DFT results

Within scalar-relativistic LDA, an isolated neutral Sb–W atom pair (lowest electronic state found, relative to the separated-atom limit) (remark: not checked against measurements; lacks spin-orbit coupling, which matters here) is found to have a pair potential V(r) at r = 1.8 Å of 5.624 eV, a pair potential V(r) at r = 2 Å of -1.000 eV, a pair potential V(r) at r = 2.2 Å of -3.559 eV and a pair potential V(r) at r = 2.4 Å of -4.162 eV.